NiSi3 in P2_1/m was studied in r2SCAN, where its plasma frequency equals 4.64 eV, its rms Fermi velocity equals 6.26 ×10⁵ m/s, its resistivity times mean free path equals 15.2 ×10⁻¹⁶ Ω m², its lowest plasma frequency equals 4.06 eV, its highest plasma frequency equals 5.06 eV and its resistivity times mean free path along best axis equals 13.4 ×10⁻¹⁶ Ω m².
K4CdCl6 in R-3c was studied in r²SCAN+rVV10, where its distance to the next valence band equals 0.00 eV.
LaAsO4 in I4_1/a was studied in r2SCAN, where its field gradient Vzz (La) equals -4.23 ×10²¹ V/m², its field gradient's asymmetry (La) equals 0.00, its quadrupole coupling size (La) equals 21.1 MHz, its highest NQR line (La) equals 4.51 MHz, its field gradient Vzz (As) equals 3.05 ×10²¹ V/m² and its field gradient's asymmetry (As) equals 0.00.
Li2PdBr5 in Cmcm was studied in r²SCAN+rVV10, where its plasma frequency equals 2.37 eV, its rms Fermi velocity equals 8.49 ×10⁵ m/s, its resistivity times mean free path equals 74.0 ×10⁻¹⁶ Ω m², its lowest plasma frequency equals 0.16 eV, its highest plasma frequency equals 4.08 eV and its resistivity times mean free path along best axis equals 25.0 ×10⁻¹⁶ Ω m².
Within HSE06, Fe4(P4O13)(PO4)(P2O7) in P-1 is found to have a sizes of the largest moments within atomic spheres (Fe) of 4.06 μB and a sizes of the largest moments within atomic spheres (O) of 0.50 μB.
Within r2SCAN, Ca2RuPdSn4 in Amm2 is found to have an electrons per atom (filled shells, Ru 4d) of 7.7, a band centre from the Fermi level (filled shells, Ru 4d) of -1.86 eV, an electrons per atom (filled shells, Pd 4d) of 9.4, a band centre from the Fermi level (filled shells, Pd 4d) of -3.64 eV, an electrons per atom (filled shells, Sn 5s) of 1.5 and a band centre from the Fermi level (filled shells, Sn 5s) of -7.62 eV.
hexagonal β-CuSCN was studied in r2SCAN, where its quadrupole coupling size (S) equals 35.9 MHz and its highest NQR line (S) equals 18.0 MHz.
Fe4Pt5Al in P4/mmm was studied in r2SCAN, where its states at the Fermi level equals 0.50 per eV per atom.
Ca2Rh5GaP2 in P4/mbm was studied in r2SCAN, where its mean interband ε2 from 800 to 2500 nm equals 28.
Within r2SCAN, WMo2PtN in P4/mmm is found to have a resistivity times mean free path along worst axis of 8.56 ×10⁻¹⁶ Ω m².
Ba2LaCu2CoO7 in Pmmm was studied in r²SCAN+U, where its energy above hull equals 18 meV/atom and its density equals 6.52 g/cm³.
BaPdScS3 in Cmcm was studied in r2SCAN, where its interband ε2 (0.5 eV) equals 11, its interband ε2 (0.75 eV) equals 11, its interband ε2 (1 eV) equals 3.1, its interband ε2 (1.25 eV) equals 1.3, its interband ε2 (1.5 eV) equals 1.8 and its interband ε2 (2 eV) equals 2.6.